First-principles data

The reaction O-H* + Hf(NMe2)4 → O-Hf(NMe2)3* + HNMe2 (Hf(NMe2)4 = tetrakis(dimethylamido)hafnium) at a full inhibitor layer of bis(dimethylamino)dimethylsilane (bound by SiMe2(NMe2)2 + 2 H* → SiC4H13N* + C2H7N; 2.0 per nm²), less one molecule per cell, on a-WO3 surface (4.1 OH nm⁻²) representing the native oxide of tungsten (1.46 nm² cell, gas at 10 Pa) was studied in transition-state theory on HSE06-D3(BJ)//r²SCAN+rVV10 (remark: not checked against measurements; from a constrained structure, not a true saddle; one patch of a glass that a learned potential made; the true top may be higher; with estimated vibrations), where its log10 of the forward rate constant from the adsorbed state (s⁻¹) at 250 °C equals 0.4. the gas-phase dissociative ionization e⁻ + PtMe3(OH) → PtMe2(OH) + CH3⁺ + 2 e⁻ was studied in CCSD(T)//ωB97X-D3(BJ) (remark: not checked against measurements), where its reaction threshold energy from thermochemistry at 0 K equals 12.01 eV.